Compound  Symmetry  System  Theory  Remark  Result  observed
stannite-type Cu₂ZnGeTe₄  -  uniaxial [001] strain of +1.5%  PET-OMat-S (machine-learned potential)  -  volume 28 Å³ per atom  -
Pb₃ZrTi₂O₉  Cm  +1% (001) biaxial strain, out-of-plane dimension fixed  WC  -  hole mass (harmonic mean over directions) 0.563 m_e  -
Pb₂SnTiO₆  P4mm  -  hybrid DFT (HSE06)  -  calculated band gap 3.2 eV  -
palladium thiophosphate  P-3m1  uniaxially strained by +3% along [1-100], zero transverse strain  PBE+D3(BJ)  -  hole mass (harmonic mean over directions) 1.312 m_e; energy relative to the unstrained cell 1.351 meV/atom; uniaxial stress, positive in tension 0.728 GPa  -
TaMnGe₄  C2/m  uniaxial [010] strain of +2.4%  DFT (PBEsol)  -  net moment 0.2 μB per atom  -
FePtPd₃Ni₃  P-4m2  +0.75% shear, axes [001] and [100]  DFT (PBE)  -  mean distance to the nearest neighbour 2.649 Å; shortest distance from Pd to its first shell of neighbours 2.649 Å; longest distance from Pd to its first shell of neighbours 2.698 Å  -
mercuric sulfate  F-43m  -  DFT (PBE)  without LO-TO splitting  top optical phonon 1058 cm⁻¹  -
ScInAl2O6  R3  -  MACE-MPA-0+D3(BJ) (machine-learned potential)  -  lowest optical phonon at the zone centre (negative if imaginary) 167.5 cm⁻¹  -
marcasite-type ruthenium diantimonide  -  -0.75% biaxial strain parallel to (100)  DFT (PBE)  -  lowest optical phonon at the zone centre (negative if imaginary) 84.07 cm⁻¹  -
CuFeCoAu  Pmm2  -  DFT (PBE)  -  volume 13 Å³ per atom  -
In₂Al₈P₅Sb₅  Cm  uniaxial [010] strain of +4.5%  DFT (r2SCAN)  -  longest distance from In to its first shell of neighbours 2.801 Å; mean transverse strain -1.159 %  -
CdHgZn₂Te₄  R3m  -  vdW-DF-C09  -  hole mass (harmonic mean over directions) 0.112 m_e  -
Ga5AlN6  Cm  -  SevenNet-l3i5 (machine-learned potential)  -  lowest optical phonon at the zone centre (negative if imaginary) 137.2 cm⁻¹  -
RuIr  P-6m2  -  SCAN  -  volume 14 Å³ per atom  -
SrAl4  I4/mmm  -  DFT (PBE)  -  density 2.897 g/cm³; mean distance to the nearest neighbour 2.807 Å; lattice constant a 4.464 Å; lattice constant c 11.25 Å; mean distance from the Sr site to its 16 nearest neighbours 3.504 Å  density 2.948 g/cm³ (X-ray density), a = 4.459 Å (BaAl4 type)
Mo7RuN8  P-3m1  -0.5% biaxial strain in the (0001) plane  DFT (PBEsol)  -  lattice constant a 2.817 Å; lattice constant c 22.59 Å; density 9.467 g/cm³; mean distance to the nearest neighbour 2.132 Å; shortest distance from Ru to its first shell of neighbours 2.201 Å; longest distance from Ru to its first shell of neighbours 2.201 Å  -